{"formula": "melt-quenched amorphous Ge–Te–Se (50 at.% Ge, 21 at.% Te and 29 at.% Se)", "xc": "r2SCAN+rVV10", "remark": "a learned potential made the glass; its conductivities tend to be high", "Cahill-Pohl minimum thermal conductivity at 300 K [W/(m K)]": 0.34, "Cahill-Pohl minimum thermal conductivity at high temperature [W/(m K)]": 0.34, "longitudinal speed of sound [km/s]": 2.71, "transverse speed of sound [km/s]": 1.50}
{"formula": "melt-quenched amorphous hafnium tungsten lanthanum oxide (W/(Hf+W+La) = 0.27, La/(Hf+W+La) = 0.23)", "xc": "r2SCAN+rVV10", "remark": "a learned potential made the glass", "Cahill-Pohl minimum thermal conductivity at 300 K [W/(m K)]": 0.76, "Cahill-Pohl minimum thermal conductivity at high temperature [W/(m K)]": 0.81, "longitudinal speed of sound [km/s]": 4.12, "transverse speed of sound [km/s]": 2.16}
{"formula": "amorphous Ta89Al6Zr5 oxide", "xc": "r2SCAN+rVV10", "remark": "a learned potential made the glass", "Cahill-Pohl minimum thermal conductivity at 300 K [W/(m K)]": 0.79, "Cahill-Pohl minimum thermal conductivity at high temperature [W/(m K)]": 0.85, "longitudinal speed of sound [km/s]": 4.15, "transverse speed of sound [km/s]": 2.26}
{"formula": "melt-quenched amorphous SiAlCaON (25.8 at.% Si, 9.9 at.% Al, 7.3 at.% Ca, 23.4 at.% O and 33.6 at.% N)", "xc": "r2SCAN+rVV10", "remark": "a learned potential made the glass", "Cahill-Pohl minimum thermal conductivity at 300 K [W/(m K)]": 1.4, "Cahill-Pohl minimum thermal conductivity at high temperature [W/(m K)]": 1.8, "longitudinal speed of sound [km/s]": 8.09, "transverse speed of sound [km/s]": 4.60}
{"formula": "amorphous Si67C33 at 2.352 g/cm³", "xc": "r2SCAN+rVV10", "remark": "a learned potential made the glass", "Cahill-Pohl minimum thermal conductivity at 300 K [W/(m K)]": 1.2, "Cahill-Pohl minimum thermal conductivity at high temperature [W/(m K)]": 1.6, "longitudinal speed of sound [km/s]": 8.04, "transverse speed of sound [km/s]": 5.12}
{"formula": "melt-quenched amorphous Si0.924C0.076:H (8 at.% H, ρ = 2.114 g/cm³)", "xc": "r2SCAN+rVV10", "remark": "a learned potential made the glass", "Cahill-Pohl minimum thermal conductivity at 300 K [W/(m K)]": 1.0, "Cahill-Pohl minimum thermal conductivity at high temperature [W/(m K)]": 1.2, "longitudinal speed of sound [km/s]": 7.22, "transverse speed of sound [km/s]": 4.36}
{"formula": "amorphous Ti39Hf37Zr24 oxide", "xc": "r2SCAN+rVV10", "remark": "a learned potential made the glass", "Cahill-Pohl minimum thermal conductivity at 300 K [W/(m K)]": 1.0, "Cahill-Pohl minimum thermal conductivity at high temperature [W/(m K)]": 1.2, "longitudinal speed of sound [km/s]": 5.33, "transverse speed of sound [km/s]": 2.82}
{"formula": "amorphous Ge47As8Se45", "xc": "r2SCAN+rVV10", "remark": "a learned potential made the glass; its conductivities tend to be high", "Cahill-Pohl minimum thermal conductivity at 300 K [W/(m K)]": 0.38, "Cahill-Pohl minimum thermal conductivity at high temperature [W/(m K)]": 0.39, "longitudinal speed of sound [km/s]": 2.89, "transverse speed of sound [km/s]": 1.63}
{"formula": "melt-quenched amorphous Ga–Ge–Te (19 at.% Ga, 14 at.% Ge and 67 at.% Te)", "xc": "r2SCAN+rVV10", "remark": "a learned potential made the glass; its conductivities tend to be high", "Cahill-Pohl minimum thermal conductivity at 300 K [W/(m K)]": 0.27, "Cahill-Pohl minimum thermal conductivity at high temperature [W/(m K)]": 0.27, "longitudinal speed of sound [km/s]": 2.42, "transverse speed of sound [km/s]": 1.33}
{"formula": "melt-quenched amorphous aluminum lithium titanium oxide (Li/(Al+Li+Ti) = 0.2, Ti/(Al+Li+Ti) = 0.13)", "xc": "r2SCAN+rVV10", "remark": "a learned potential made the glass", "Cahill-Pohl minimum thermal conductivity at 300 K [W/(m K)]": 1.4, "Cahill-Pohl minimum thermal conductivity at high temperature [W/(m K)]": 1.8, "longitudinal speed of sound [km/s]": 7.48, "transverse speed of sound [km/s]": 4.16}
{"formula": "melt-quenched amorphous hafnium zirconium lanthanum oxide (Zr/(Hf+Zr+La) = 0.1, La/(Hf+Zr+La) = 0.08)", "xc": "r2SCAN+rVV10", "remark": "a learned potential made the glass", "Cahill-Pohl minimum thermal conductivity at 300 K [W/(m K)]": 0.91, "Cahill-Pohl minimum thermal conductivity at high temperature [W/(m K)]": 1.0, "longitudinal speed of sound [km/s]": 4.82, "transverse speed of sound [km/s]": 2.48}
{"formula": "melt-quenched amorphous zirconium hafnium niobium oxide (Hf/(Zr+Hf+Nb) = 0.33, Nb/(Zr+Hf+Nb) = 0.1)", "xc": "r2SCAN+rVV10", "remark": "a learned potential made the glass", "Cahill-Pohl minimum thermal conductivity at 300 K [W/(m K)]": 0.97, "Cahill-Pohl minimum thermal conductivity at high temperature [W/(m K)]": 1.1, "longitudinal speed of sound [km/s]": 5.29, "transverse speed of sound [km/s]": 2.74}
{"formula": "melt-quenched amorphous indium tin germanium silicon oxide (Sn/(In+Sn+Ge+Si) = 0.27, Ge/(In+Sn+Ge+Si) = 0.18, Si/(In+Sn+Ge+Si) = 0.13)", "xc": "r2SCAN+rVV10", "remark": "a learned potential made the glass", "Cahill-Pohl minimum thermal conductivity at 300 K [W/(m K)]": 0.93, "Cahill-Pohl minimum thermal conductivity at high temperature [W/(m K)]": 1.0, "longitudinal speed of sound [km/s]": 5.07, "transverse speed of sound [km/s]": 2.56}
{"formula": "melt-quenched amorphous Hf-Ge-O (cation ratio Hf:Ge = 92:8)", "xc": "r2SCAN+rVV10", "remark": "a learned potential made the glass", "Cahill-Pohl minimum thermal conductivity at 300 K [W/(m K)]": 0.91, "Cahill-Pohl minimum thermal conductivity at high temperature [W/(m K)]": 1.0, "longitudinal speed of sound [km/s]": 4.73, "transverse speed of sound [km/s]": 2.45}
{"formula": "melt-quenched amorphous hafnium silicon aluminum oxide (Si/(Hf+Si+Al) = 0.21, Al/(Hf+Si+Al) = 0.19)", "xc": "r2SCAN+rVV10", "remark": "a learned potential made the glass", "Cahill-Pohl minimum thermal conductivity at 300 K [W/(m K)]": 0.95, "Cahill-Pohl minimum thermal conductivity at high temperature [W/(m K)]": 1.1, "longitudinal speed of sound [km/s]": 4.94, "transverse speed of sound [km/s]": 2.64}
{"formula": "melt-quenched amorphous P–Se–S (5 at.% P, 68 at.% Se and 27 at.% S)", "xc": "r2SCAN+rVV10", "remark": "a learned potential made the glass; its conductivities tend to be high", "Cahill-Pohl minimum thermal conductivity at 300 K [W/(m K)]": 0.24, "Cahill-Pohl minimum thermal conductivity at high temperature [W/(m K)]": 0.24, "longitudinal speed of sound [km/s]": 2.05, "transverse speed of sound [km/s]": 1.10}
{"formula": "melt-quenched amorphous gallium zirconium oxide (Zr/(Ga+Zr) = 0.17)", "xc": "r2SCAN+rVV10", "remark": "a learned potential made the glass", "Cahill-Pohl minimum thermal conductivity at 300 K [W/(m K)]": 1.1, "Cahill-Pohl minimum thermal conductivity at high temperature [W/(m K)]": 1.2, "longitudinal speed of sound [km/s]": 5.62, "transverse speed of sound [km/s]": 2.92}
{"formula": "amorphous As28S51Se21", "xc": "r2SCAN+rVV10", "remark": "a learned potential made the glass; its conductivities tend to be high", "Cahill-Pohl minimum thermal conductivity at 300 K [W/(m K)]": 0.29, "Cahill-Pohl minimum thermal conductivity at high temperature [W/(m K)]": 0.30, "longitudinal speed of sound [km/s]": 2.36, "transverse speed of sound [km/s]": 1.27}
{"formula": "amorphous La46Hf37Zr17 oxide", "xc": "r2SCAN+rVV10", "remark": "a learned potential made the glass", "Cahill-Pohl minimum thermal conductivity at 300 K [W/(m K)]": 0.83, "Cahill-Pohl minimum thermal conductivity at high temperature [W/(m K)]": 0.92, "longitudinal speed of sound [km/s]": 4.81, "transverse speed of sound [km/s]": 2.46}
{"formula": "melt-quenched amorphous silicon aluminum calcium oxide (Al/(Si+Al+Ca) = 0.37, Ca/(Si+Al+Ca) = 0.25)", "xc": "r2SCAN+rVV10", "remark": "a learned potential made the glass", "Cahill-Pohl minimum thermal conductivity at 300 K [W/(m K)]": 1.1, "Cahill-Pohl minimum thermal conductivity at high temperature [W/(m K)]": 1.3, "longitudinal speed of sound [km/s]": 6.10, "transverse speed of sound [km/s]": 3.46}
{"formula": "amorphous Sb5Se48Te47", "xc": "r2SCAN+rVV10", "remark": "a learned potential made the glass; its conductivities tend to be high", "Cahill-Pohl minimum thermal conductivity at 300 K [W/(m K)]": 0.23, "Cahill-Pohl minimum thermal conductivity at high temperature [W/(m K)]": 0.24, "longitudinal speed of sound [km/s]": 2.13, "transverse speed of sound [km/s]": 1.14}
{"formula": "melt-quenched amorphous aluminum boron sodium silicon oxide (B/(Al+B+Na+Si) = 0.26, Na/(Al+B+Na+Si) = 0.12, Si/(Al+B+Na+Si) = 0.09)", "xc": "r2SCAN+rVV10", "remark": "a learned potential made the glass", "Cahill-Pohl minimum thermal conductivity at 300 K [W/(m K)]": 1.2, "Cahill-Pohl minimum thermal conductivity at high temperature [W/(m K)]": 1.4, "longitudinal speed of sound [km/s]": 6.21, "transverse speed of sound [km/s]": 3.45}
{"formula": "melt-quenched amorphous Sn–Ge–Te–S (10 at.% Sn, 50 at.% Ge, 23 at.% Te and 17 at.% S)", "xc": "r2SCAN+rVV10", "remark": "a learned potential made the glass; its conductivities tend to be high", "Cahill-Pohl minimum thermal conductivity at 300 K [W/(m K)]": 0.41, "Cahill-Pohl minimum thermal conductivity at high temperature [W/(m K)]": 0.42, "longitudinal speed of sound [km/s]": 3.18, "transverse speed of sound [km/s]": 1.80}
{"formula": "melt-quenched amorphous HfLaSiON (18.6 at.% Hf, 14.5 at.% La, 4.1 at.% Si, 54.7 at.% O and 8.2 at.% N)", "xc": "r2SCAN+rVV10", "remark": "a learned potential made the glass", "Cahill-Pohl minimum thermal conductivity at 300 K [W/(m K)]": 0.81, "Cahill-Pohl minimum thermal conductivity at high temperature [W/(m K)]": 0.88, "longitudinal speed of sound [km/s]": 4.59, "transverse speed of sound [km/s]": 2.35}